Computed values

| Crystal | Space group | Case | Theory | Remark | Result |
|---|---|---|---|---|---|
| ferroelectric orthorhombic HfO2 | - | La–Y defect pair (La_Hf–Y_Hf) | r²SCAN | the host may rearrange around La_Hf–Y_Hf(+2); the host may rearrange around La_Hf(+1); the host may rearrange around Y_Hf(+1) | binding energy Eb for La_Hf^• + Y_Hf^• → (La_Hf–Y_Hf)^•• (positive means attraction) 0.17 eV |
| monoclinic ZrO2 | P21/c | Hf on Zr's site next to Ta on Zr's site | HSE06 | - | binding energy Eb for Hf_Zr^× + Ta_Zr^• → (Hf_Zr–Ta_Zr)^• (positive means attraction) 0.01 eV; binding energy Eb for Hf_Zr^× + Ta_Zr^× → (Hf_Zr–Ta_Zr)^× (positive means attraction) 0.00 eV |
| HfZrO4 | Pc | Sr on Hf's site next to Sr on Hf's site, an ordered alloy | PBE0 | the host may rearrange around Sr_Hf–Sr_Hf(0) | binding energy Eb for Sr_Hf^× + Sr_Hf^× → (Sr_Hf–Sr_Hf)^× (positive means attraction) 0.72 eV |
| α-Al2O3 | R-3c | Cl on O's site next to Zr on Al's site | r²SCAN | - | binding energy Eb for Cl_O^• + Zr_Al^• → (Cl_O–Zr_Al)^•• (positive means attraction) -0.32 eV; binding energy Eb for Cl_O^• + Zr_Al^× → (Cl_O–Zr_Al)^• (positive means attraction) 0.37 eV; binding energy Eb for Cl_O^• + Zr_Al′ → (Cl_O–Zr_Al)^× (positive means attraction) 1.10 eV |